Calculated properties

a-Ga-Zn-O (cation ratio Ga:Zn = 5:1), O atom (bonded to 3 Ga; 2.66 Å from the defect) at an O vacancy holding one H (charge +1; as H on metal; the missing O was bonded to 3 Ga; nearest metals Ga at 1.9 Å, Ga at 2.0 Å, Ga at 2.3 Å, Ga at 3.4 Å and Ga at 3.4 Å) by LAK on r2SCAN geometries (remark: such values missed their lab check; a learned potential made the glass) → ¹⁷O QCC (C_Q) 5.13 MHz
4H-CSi, silicon-site phosphorus paired with oxygen at an interstitial site, 4H polytype, charge -1, Cs symmetry, local vibrational mode: the 2nd highest of 5, mostly of atoms other than the defect's O and P, in a phonon gap by RPBE at r2SCAN's lattice (remark: its lab check passed, but had no case like this) → harmonic vibrational wavenumber 673 cm-1
inward diffusion of N at the Si/Ti-terminated C54-TiSi2(131) surface, axes a < b < c, the most weakly bound atom of an adsorbed layer of 9.5 N atoms/nm² (7 per cell), with the others left on the surface, from its most stable site up to 2.15 Å deep to that 2.15 to 4.3 Å deep by r2SCAN+rVV10 + harmonic transition-state theory on rescaled rev-vdW-DF2 geometries and vibrations (remark: not checked against measurements; the layer reconstructs the surface, and other reconstructions may be lower) → common logarithm of the first-order rate constant (s⁻¹) at 200 °C -10.1, common logarithm of the first-order rate constant (s⁻¹) at 300 °C -6.1, common logarithm of the first-order rate constant (s⁻¹) at 400 °C -3.2
bare (001) surface of monoclinic HfO2, surface Hf atom (bonded to 6 O; 0.9 Å below the adsorbate-free surface's top heavy atom) beside reacted BF3 (split into BF2 (on Hf and O) and F (on Hf)), adsorbate coverage of 0.95 per nm² by r2SCAN ΔSCF on r2SCAN+rVV10 geometries (remark: its lab check passed, but had no case like this; the surface is metastable, as it has a lower form; its calibration, in a metal, may not carry over; other products may be lower; less sure for a transition metal in a compound) → BE(Hf 4f7/2) relative to E_vac of the surface prior to adsorption (single-line experimental calibration) 22.26 eV
a shorted capacitor of polar (Pca21) Hf0.5Zr0.5O2 (001) between O-ended RuO2(100) electrodes, 8 cation planes thick, ordered alloy, rutile RuO2 strained to fit the film, abrupt single-domain model, polarization counted from cubic fluorite, with 1/2 N added for each outermost cation at its top interface, polarized toward the top interface by PBEsol on r2SCAN+rVV10 geometries (remark: not checked against measurements; an energy is sensitive to spin; the reference film became distorted at an interface; includes any change in the interface's reconstruction) → nitridation energy of the stoichiometric interface (relative to N2 at 0 K, uncorrected) 1.24 eV per N added
the aqueous oxidation of the Ge-Ge bond of Ge(OGeH3)(GeH3)2-GeH3 (a cluster model of germanium under its native oxide) by HO2⁻, 3 further explicit waters, etchant at 1 mol/L, multistep oxidation by LC-ωPBE-D3(BJ)/SMD//B3LYP-D4 (remark: this method missed its lab check; the change with temperature is unreliable; ωB97M-V's barriers for Ge and SiGe are far above those from measured etch rates) → log10 k (Eyring, per bond, k in s⁻¹, 80 °C, 1 M etchant) -4.4
hexagonal La2O3, lanthanum-site silicon paired with lanthanum-site strontium, charge +1, spin 1/2, about C1 symmetry, nucleus: Sr with 6 O at 2.40 to 2.78 Å, part of the defect, 5.51 Å from the atom with the most spin by DD-PBE0 on HSE06 geometries (remark: a lower, rearranged state exists; the isotropic part lacks core polarization) → ⁸⁷Sr Fermi contact constant a 0.07 MHz, axial hyperfine constant b(⁸⁷Sr) (with A∥ = a + 2b) -0.04 MHz
tetragonal P42/nmc HfO2 with Sr and Ta substituting 6.25% and 12.5% of the cations, respectively, fully relaxed Hf26Ta4Sr2O64 supercell, one special quasi-random structure by DFT-HSE06 (remark: not checked against measurements; the tetragonal cell is distorted, and is tetragonal only on average) → orientationally averaged ε_∞ 4.50
amorphous In-Ga oxide (In:Ga = 1:5), O atom (neighbours Ga at 1.87 Å (which has 4 O), Ga at 1.88 Å (4 O), Ga at 1.97 Å (4 O); 1.99 Å from the defect) at an O vacancy (charge +2; the missing O was bonded to 1 In and 2 Ga; nearest metals Ga at 2.1 Å, Ga at 2.3 Å, In at 2.4 Å, Ga at 3.1 Å and Ga at 3.2 Å), 1 eV broadening, energy scale calibrated to ZnO's measured peak by LAK with a full core hole on r2SCAN geometries (remark: such values missed their lab check; a learned potential made the glass; includes a lasting rearrangement of the glass) → photon energy at which the O K-edge absorption cross section first reaches 0.25 Mb 532.88 eV, O K-edge XAS intensity-weighted average energy (IWAE, 528–548 eV) 538.98 eV, O K-edge XAS peak position (1st of 2 peaks) 534.6 eV, energy of the 2nd of 2 peaks in the O K-edge XANES 539.7 eV
amorphous oxide with a metal composition of In:Ga:Zn = 10:1:1, O atom (bonded to 3 In; 2.20 Å from the defect) at an O vacancy (charge +2; the missing O was bonded to 3 In and 1 Zn; nearest metals In at 2.0 Å, Zn at 2.2 Å, In at 2.2 Å, In at 2.9 Å and Zn at 3.1 Å) by HSE06 on r2SCAN geometries (remark: such values missed their lab check; a learned potential made the glass; includes a lasting rearrangement of the glass) → ¹⁷O QCC (C_Q) 5.82 MHz
gas-phase ion-pair formation e⁻ + CH2NMe2 → NMe2⁺ (rearranged) + CH2⁻ + e⁻, parent molecule: dimethylaminomethyl radical by PBE0-D3(BJ)//ωB97X-D3(BJ) (remark: not checked against measurements) → reaction threshold energy from thermochemistry at 0 K 9.41 eV
transition structure of aqueous-phase Zr-O bond cleavage in Zr(OH)3-OZr(OH)3, a cluster representing ZrO2, by OH⁻, no further explicit waters, etchant at 1 mol/L, hydrolysis; at this point: Zr-O breaks by B3LYP-D4/C-PCM → Zr–O_LG distance (LG: leaving group) 3.124 angstrom, imaginary frequency magnitude 92 cm-1